## methyl-capped low-cristobalite SiO2(101) with 2.4 trimethylsiloxyl groups and 2.4 OH per nm², etch step (*O)Si(CH3)3 + HF(g) + NH3(g) → (*O)SiF(CH3)2 + CH4(g) + NH3(g) (HF replacing CH3, with NH3 as the proton's relay), lateral cell area of 1.63 nm²
ωB97M-V//r2SCAN+rVV10 results
remark: not checked against measurements
co-adsorption energy of both molecules before reaction (negative if bound): -1.35 eV
reaction energy (from the separated reactants to the separated products): -1.77 eV
reaction energy (from the separated reactants to the separated products, at the best site found): -1.92 eV
reaction energy (from the separated reactants to the adsorbed products, before desorption): -2.41 eV

## InGaZnO4 (space group P2/m), Os on Ga's site, with its cations ordered, net spin 1 μB at charge +2 and 0 μB at charge +1
r2SCAN meta-GGA results
remark: the spin is unsure
mass-weighted displacement ΔQ between the charge states (+2/+1): 2.10 amu^½ Å
largest displacement of an atom between the charge states (+2/+1): 0.10 Å